DFT results

## Zr4IrGa (P4/mcc), species: H2, start: crystal
PBEsol results
mass that the first step takes up as H2: 0.27 %

## Zr5Ir3 (P63/mcm)
r2SCAN results
mass that the first step takes up as H2: 0.39 %